Computed values

Calculations on nickel replacing aluminum in Sr₂AlGeP (P2₁/m, No. 11) (optimal growth conditions for forming the defect) with r2SCAN+rVV10 with HSE06 band edges yield a defect formation enthalpy with the Fermi energy at midgap of 2.42 eV. Calculations on a chlorine self-interstitial in Ca(OH)Cl (P6₃mc, No. 186) with r2SCAN with HSE06 band edges yield a zero-phonon line for electron capture in charge state 0 of 4.68 eV, a d_FC (electron capture, initial charge state 0) of 1.45 eV, a PL peak position for radiative electron capture by the 0 charge state of 3.23 eV and a photoluminescence linewidth at room temperature for recombination of a conduction-band electron with the defect in charge state 0 of 0.78 eV.